Task: estimate the r2SCAN result for the (021) surface plane of orthorhombic CuNiS2 [No. 36] (terminated by a half layer of S over Cu).
Answer: E_vac − E_F 5.70 eV

Task: estimate the r2SCAN result for the (11-21) surface plane of hexagonal Zr3Pd2PtIn3 [No. 189] (terminated by a half layer of Pt over 2 Pd).
Answer: E_vac − E_F 4.02 eV

Task: estimate the r2SCAN result for the (0001) surface of CaMgPt2Si2 [P-3m1] (ending in Ca over PtSi).
Answer: E_vac − E_F 3.15 eV

Q: What does r2SCAN give for the (110) surface plane of orthorhombic LaAl [No. 63] (terminated by a half layer of La over La)?
A: The E_vac − E_F is 2.69 eV.

Q: What does r2SCAN give for the (0001) surface plane of hexagonal HfTiAs2 [No. 186] (terminated by a half layer of As over Ti)?
A: The E_vac − E_F is 4.99 eV.

Q: What does r2SCAN give for the (10-10) surface of Ti3Fe2Ga3 [P-62m] (ending in TiGa over Ga)?
A: The E_vac − E_F is 4.04 eV.

Task: estimate the r2SCAN+rVV10 result for the (001) surface plane of orthorhombic SrZnSb2 [No. 62] (terminated by SrZnSb2 over SrZnSb2).
Answer: E_vac − E_F 3.80 eV

Task: estimate the r2SCAN result for the (131) surface plane of orthorhombic Y3Ir2PdIn2Sn [No. 38] (terminated by 0.5 Pd (out of PdIn) over 2 Ir).
Answer: E_vac − E_F 3.84 eV

Q: What does r2SCAN give for the (001) surface plane of tetragonal LaNi2P2 [No. 139] (terminated by a half layer of La over P)?
A: The E_vac − E_F is 1.86 eV.

Q: What does r2SCAN give for the (010) surface of Ni3Ge4 [C2/m] (ending in Ni3Ge4 over Ni3Ge4)?
A: The E_vac − E_F is 4.79 eV.

Q: What does r2SCAN give for the (101) surface plane of orthorhombic Y6GaAl2 [No. 71] (terminated by Y over Ga)?
A: The E_vac − E_F is 3.25 eV.

Q: What does r2SCAN give for the (10-10) surface plane of hexagonal Ba5Al5Sn [No. 187] (terminated by a half layer of Ba over 2 Al)?
A: The E_vac − E_F is 2.14 eV.

Q: What does r2SCAN give for the (010) surface plane of orthorhombic CaPdAl [No. 57] (terminated by Ca over Pd)?
A: The E_vac − E_F is 2.85 eV.

Q: What does r2SCAN give for the (100) surface plane of cubic ZnMn2Se4 [No. 227] (terminated by 2 Se over 2 Mn)?
A: The E_vac − E_F is 5.47 eV.

Task: estimate the r2SCAN result for the (021) surface plane of orthorhombic Nb5B6 [No. 65] (terminated by a half layer of Nb over B).
Answer: E_vac − E_F 4.62 eV

Q: What does r2SCAN give for the (111) surface plane of Heusler Co2TiAl [No. 225] (terminated by a half layer of Co over Ti)?
A: The E_vac − E_F is 3.65 eV.

Q: What does r2SCAN give for the (111) surface plane of cubic Ca4MgAu [No. 216] (terminated by 3 Ca over Ca)?
A: The E_vac − E_F is 2.78 eV.

Q: What does r2SCAN give for the (100) surface plane of tetragonal FeCo3Ga4 [No. 123] (terminated by FeCo3 over 4 Ga)?
A: The E_vac − E_F is 4.36 eV.

Q: What does r2SCAN give for the (110) surface of CaPd3O4 [Pm-3n] (ending in CaO2 over Pd)?
A: The E_vac − E_F is 4.41 eV.

Q: What does r2SCAN give for the (101) surface plane of tetragonal Zr8Pd3Zn [No. 123] (terminated by a half layer of Zn over Zr)?
A: The E_vac − E_F is 3.40 eV.

Task: estimate the r2SCAN result for the (100) surface of ScHfCoIr [F-43m] (ending in CoIr over ScHf).
Answer: E_vac − E_F 4.32 eV

Task: estimate the r2SCAN result for the (0001) surface of EuCo2Al9 [P6/mmm] (ending in 6 Al over EuCo2Al3).
Answer: E_vac − E_F 4.55 eV

Q: What does r2SCAN give for the (101) surface plane of tetragonal TbRh2Si2 [No. 139] (terminated by Rh over Si)?
A: The E_vac − E_F is 4.80 eV.

Task: estimate the r2SCAN result for the (010) surface plane of orthorhombic ScTi3N4 [No. 65] (terminated by ScTiN2 over Ti2N2).
Answer: E_vac − E_F 2.25 eV

Task: estimate the r2SCAN result for the (001) surface plane of orthorhombic TbPtAl [No. 62] (terminated by Tb over Pt).
Answer: E_vac − E_F 3.22 eV

Q: What does r2SCAN give for the (001) surface of HfAu4In [C2/m] (ending in In over Au)?
A: The E_vac − E_F is 4.50 eV.

Q: What does r2SCAN give for the (11-21) surface plane of hexagonal ZrCoGa [No. 189] (terminated by 2 Co over 2 Zr)?
A: The E_vac − E_F is 3.96 eV.

Q: What does r2SCAN give for the (021) surface of Co6Al5Si [Cmmm] (ending in half a plane of Co over Al and Co)?
A: The E_vac − E_F is 4.32 eV.

Task: estimate the r2SCAN result for the (001) surface of YbFe2Ge2 [I4/mmm] (ending in half a plane of Yb over Ge).
Answer: E_vac − E_F 2.52 eV

Q: What does r2SCAN+rVV10 give for the (110) surface plane of orthorhombic Ba2BiSb2 [No. 71] (terminated by Sb over 2 Ba)?
A: The E_vac − E_F is 3.80 eV.

Task: estimate the r2SCAN result for the (111) surface plane of cubic Mg3W2Al18 [No. 227] (terminated by Mg over 3 Al).
Answer: E_vac − E_F 4.12 eV

Task: estimate the r2SCAN result for the (100) surface plane of tetragonal VMo2O6 [No. 136] (terminated by 3 O over VMo2).
Answer: E_vac − E_F 5.82 eV